MoReS4 [P-6m2] (at 2 gigapascals) was studied in PBE+D3(BJ), where its average DOS within approximately ±0.2 eV of the Fermi level equals 0.523 states/eV per atom.
Within DFT (PBEsol), wurtzite ZnTe (under biaxial strain of +3% in the (0001) plane) is found to have a perpendicular strain ε_⊥ along the (0001) normal of -1.563 %.
FeB-type TiSi [Pnma] (+0.75% biaxial strain in the (001) plane) was studied in PET-MAD-S 1.6 (machine-learned potential), where its mean atomic volume equals 15.0 Å3/atom.
MgMo4Al [C2/m] (under biaxial strain of +1.2% in the (001) plane) was studied in r2SCAN meta-GGA, where its average DOS within approximately ±0.2 eV of the Fermi level equals 0.694 states/eV per atom, its strain energy equals 3.129 meV per atom and its mean biaxial stress (tension positive) equals 2.838 GPa.
Within DFT (PBE), Na2HgO2 [I4/mmm] (+2.4% equibiaxial strain in (001), other strain components zero) is found to have a lowest zone-center optical phonon frequency (negative if imaginary) of 102.0 cm⁻¹, an orientationally averaged electronic relative permittivity ε_r,∞ of 3.518 and a n_∞ (orientational average) of 1.876.
BaCuGaP2 [I-4m2] (+1% [100] uniaxial strain) was studied in SevenNet-0 (machine-learned potential), where its strain energy equals 0.450 meV per atom and its uniaxial stress σ (positive in tension) equals 0.668 GPa.
Within SevenNet-0 (machine-learned potential), SrCeO3 [P3m1] is found to have a lowest zone-center optical phonon frequency (negative if imaginary) of 100.8 cm⁻¹.
ScAuGe [P63mc] was studied in DFT-LDA (remark: doubtful), where its average DOS within approximately ±0.2 eV of the Fermi level equals 0.182 states/eV per atom.
half-Heusler LuNiBi [F-43m] was studied in DFT (PBEsol), where its VRH shear modulus G equals 56.46 GPa, its Hill Young's modulus E_H equals 141.3 GPa, its elastic stiffness c11 equals 185.3 GPa, its elastic stiffness c12 equals 49.68 GPa, its elastic stiffness c44 equals 49.93 GPa and its Poisson's ratio (Hill) equals 0.252.
A sheet of WMoS4 (on the lattice of WMoSe4) was studied in HSE06 hybrid DFT, where its computed minimum direct band gap equals 1.870 eV.
YGaN2 [P3m1] was studied in DFT (PBE), where its bulk modulus equals 118 GPa.
Within DFT (PBEsol), a 2D sheet of Cu2Ga2SSe3 (remark: doubtful) is found to have a vacuum work function of 5.41 eV.
Within DFT-LDA, InBP2 [R3m] is found to have a lowest zone-center optical phonon frequency (negative if imaginary) of 86.58 cm⁻¹.
Within rev-vdW-DF2, beta-InI3 (under biaxial strain of +3% in the (001) plane) is found to have a strain energy of 2.490 meV per atom and a mean biaxial stress (tension positive) of 0.285 GPa.
TaAlN [P4/nmm] was studied in PET-OMAD-S (machine-learned potential), where its mean atomic volume equals 13.0 Å3/atom.
Within GFN1-xTB (tight binding), ordered Ge0.25Si0.75C [R3m] (at 5 gigapascals) is found to have an average DOS within approximately ±0.2 eV of the Fermi level of 0.122 states/eV per atom.
Within DFT (PBE), TiSiC2 [P63mc] is found to have a VRH shear modulus G of 77.61 GPa, a Hill Young's modulus E_H of 203.2 GPa, an elastic stiffness c11 of 331.3 GPa, an elastic stiffness c12 of 112.0 GPa and an elastic stiffness c13 of 116.2 GPa.
Within DFT (PBE), ordered Mg0.2Zn0.8O [Cm] (under biaxial strain of -3.6% in the (100) plane) (remark: doubtful: the differences between the cells may be largely numerical noise or rounding) is found to have a CBM effective mass of 0.19 m_0.
Within SevenNet-0 (machine-learned potential), CaAl2ZrO6 [R32] is found to have a lowest zone-center optical phonon frequency (negative if imaginary) of -201.1 cm⁻¹.
Mo3Sb2 [R-3m] (at 6 gigapascals) was studied in DFT (PBE), where its average DOS within approximately ±0.2 eV of the Fermi level equals 0.771 states/eV per atom.
W3TiS4Te4 [Pm] was studied in PBE+D3(BJ), where its heat of formation equals -0.53 eV atom⁻¹.
Within r2SCAN meta-GGA, Na3BiMn2O6 [Fddd] is found to have a total magnetic moment per atom of 0.00 μ_B/atom.
delafossite AgAlO2 [R-3m] (-2.4% uniaxial strain along [0001]) was studied in DFT (PBEsol), where its average transverse strain equals 0.522 %.
A 2D sheet of GeBi2S2Te2 (uniaxial ΔL/L_0 = +0.8% along the in-plane direction orthogonal to a shortest lattice vector) was studied in DFT (PBEsol), where its strain energy equals 0.306 meV per atom and its σ_2D (uniaxial, tensile positive) equals 0.596 N/m.
CSi3 [P-4m2] was studied in DFT (PBEsol), where its average DOS within approximately ±0.2 eV of the Fermi level equals 0.150 states/eV per atom and its mean Fermi speed equals 4.041 10⁵ m/s.
ZnSnO2 [P4mm] (at 3 gigapascals) was studied in PBE+D2, where its computed minimum direct band gap equals 1.524 eV.
zinc-blende AlP [F-43m] was studied in PBE+D3(BJ), where its Poisson's ratio (Hill) equals 0.268, its Vickers hardness (empirical model) equals 7.099 GPa, its longitudinal wave velocity of the polycrystalline aggregate equals 7.954 km/s, its transverse wave speed c_T in a polycrystalline solid equals 4.479 km/s and its Debye temperature from elastic wave velocities equals 541.8 K. In experiments on AlP (F-43m), the Vickers hardness is 9.4 GPa (zincblende) and the Debye temperature is 687 K (300 K).
Within PBE+D3(BJ), HfPtS4 [P2/m] (remark: without LO-TO splitting) is found to have an ω_max(Γ) of 347 cm⁻¹.
ordered Na0.5Li0.5S [P63/mmc] was studied in DFT (PBEsol), where its mean atomic volume equals 18.7 Å3/atom.
AlB7N6P2 [Cm] was studied in PBE+D3(BJ), where its a-axis lattice constant equals 26.75 Å, its length of lattice vector b equals 2.724 Å, its c equals 4.781 Å, its density ρ equals 2.382 g/cm3, its average nearest-neighbor distance ⟨d_NN⟩ equals 1.534 Å and its conventional unit cell angle β equals 95.62 degrees.
Within MEAM (force field), Fe2Ni [P-3m1] (+0.75% biaxial strain in the (10-10) plane) is found to have a mean atomic volume of 11.7 Å3/atom.
Within PBE+D3(BJ), α-HgS (under biaxial strain of -0.75% in the (10-10) plane) is found to have a strain energy of 0.444 meV per atom and a mean biaxial stress (tension positive) of -0.365 GPa.